First-principles data

PET-OMat-S (machine-learned potential) predicts that Ti2GeSi3 (C222) has a formation energy per atom of -0.51 eV per atom. PBEsol predicts that MnFe2Pd4Pt5 (Pmm2) has a formation energy per atom of -0.19 eV per atom.